DFT results

1. rhombohedral Bi2GeS4 (R-3m, no. 166): HSE06+D3 calculated least direct gap 1.04 eV, calculated band gap with spin-orbit coupling 0.56 eV, density 6.35 g/cm³, energy above competing phases 75 meV/atom